{"compound": "cubic double perovskite Cs2NaBiF6", "method": "PBE0@PBE", "theoretical energy gap [eV]": 7.2}
{"compound": "B2 RuAl", "space_group": "Pm-3m", "method": "PBE+SOC", "DOS within ~0.2 eV of EF [states/eV per atom]": 0.765, "average Fermi velocity [10⁵ m/s]": 5.604}